We ran PBEsol on hexagonal GeInN₂Ti₄ (space group P6̄m2, No. 187) and found that its energy of formation is -1.3 eV per atom.

When Pt4NiAl5 (space group Cmmm) is calculated with PBEsol, the energy of formation is -0.9 eV per atom.

When orthorhombic gadolinium(III) telluride (Gd₂Te₃) (space group Pnma, No. 62) is calculated with HSE06 (remark: doubtful: it includes the strain energy of another functional's geometry), the energy of formation is -1.6 eV per atom.

We ran r²SCAN+rVV10 on triclinic FeMn₂Ni₆Pd₂Pt (space group P1, No. 1) (remark: doubtful: it includes the strain energy of another functional's geometry) and found that its energy of formation is -0.2 eV per atom.

When tetragonal BeGeTe₄Tl₂ (space group I4̄2m, No. 121) is calculated with r²SCAN+SOC (remark: doubtful: it includes the strain energy of another functional's geometry), the energy of formation is -0.3 eV per atom.

We ran HSE06 on LaLu3O6 (space group Cm) and found that its energy of formation is -3.6 eV per atom.

When cubic cesium hexafluorostannate (Cs₂SnF₆) (space group Fm3̄m, No. 225) is calculated with vdW-DF3-opt1, the energy of formation is -2.9 eV per atom.

When trigonal Cd₂MgSe₂Te (space group P3m1, No. 156) is calculated with PET-OMAD-S (machine-learned potential), the energy of formation is -0.7 eV per atom.

When orthorhombic Ga₂GeO₅ (space group Pnnm, No. 58) is calculated with r²SCAN, the energy of formation is -2.0 eV per atom.

When orthorhombic Ag₂Cu₂EuGe₄Sr (space group C222, No. 21) is calculated with MACE-MPA-0 (machine-learned potential), the energy of formation is -0.3 eV per atom.

We ran r²SCAN on tetragonal Ge₂Nb₂Ti (space group P4/mbm, No. 127) and found that its energy of formation is -0.6 eV per atom.

We ran SG4 on Zr4IrPt (space group P4/mcc) (remark: doubtful: it includes the strain energy of another functional's geometry) and found that its energy of formation is -0.7 eV per atom.

When monoclinic CaHfO₅Si (space group C2/c, No. 15) is calculated with r²SCAN, the energy of formation is -3.5 eV per atom.

We ran r²SCAN on Cd3Hg4STe6 (space group Cm) and found that its energy of formation is -0.4 eV per atom.

When VSe2 (space group R3m) is calculated with r²SCAN-L (remark: doubtful: it includes the strain energy of another functional's geometry), the energy of formation is -0.8 eV per atom.

We ran HSE06 on tetragonal GaPt₂SbZr₂ (space group I4̄2d, No. 122) (remark: doubtful: it includes the strain energy of another functional's geometry) and found that its energy of formation is -1.2 eV per atom.

We ran PBEsol+D3 on hexagonal Bi₂O₉Si₃ (space group P6₃/m, No. 176) (remark: doubtful: it includes the strain energy of another functional's geometry) and found that its energy of formation is -2.3 eV per atom.

We ran PET-MAD-S 1.6 (machine-learned potential) on rhombohedral AgAl₆ (space group R3̄m, No. 166) and found that its energy of formation is 0.0 eV per atom.

When monoclinic Ba₂Ga₂O₅ (space group C2/m, No. 12) is calculated with PBEsol, the energy of formation is -2.3 eV per atom.

When rhombohedral BaGePtSr (space group R3m, No. 160) is calculated with r²SCAN, the energy of formation is -0.8 eV per atom.

When Fe3Co4 (space group I4/mmm) is calculated with AM05 (remark: doubtful: it includes the strain energy of another functional's geometry), the energy of formation is 0.0 eV per atom.

When monoclinic NbS₁₀W₄ (space group Cm, No. 8) is calculated with rVV10, the energy of formation is -1.0 eV per atom.

When tetragonal niobium tetratelluride (NbTe₄) (space group P4/mcc, No. 124) is calculated with SCAN, the energy of formation is -0.3 eV per atom.

When tetragonal AlFe₂ (space group I4/mmm, No. 139) is calculated with PET-OMat-S (machine-learned potential), the energy of formation is -0.2 eV per atom.